First-principles data

crystal  symmetry  theory  remark  E$_{form}$ [eV/atom]
C$_{6}$H$_{14}$Cl$_{4}$CoP$_{2}$  P2$_{1}$/c  r²SCAN+D3(BJ)  -  -0.38
Hg2Cd2S3Te  P4mm  r2SCAN  -  -0.33
Mo$_{6}$Ta$_{5}$W  Immm  HSE06  -  -0.20
La3Cd2Sn4  C2/m  r²SCAN+rVV10  -  -0.69
ordered Al$_{0.5}$In$_{2.5}$Zr$_{2}$  P4/mmm  HSE06  doubtful: it includes the strain energy of another functional's geometry  -0.27
BaHgKSb  P$\bar{4}$3m  SCAN  -  -0.78
Al$_{2}$CSi  R$\bar{3}$m  r2SCAN  -  0.08
FeIr$_{2}$NiTa$_{2}$Zn$_{2}$  P$\bar{4}$m2  PET-OMat-S (machine-learned potential)  -  -0.37
1T-palladium diselenide  -  vdW-DF2  -  -0.25
CdCuO$_{2}$  I$\bar{4}$2d  PBEsol  -  -0.69
FeHf$_{2}$Mg  P4/mmm  PBEsol  -  -0.05
CuScSeTe  R3m  r2SCAN  -  -0.93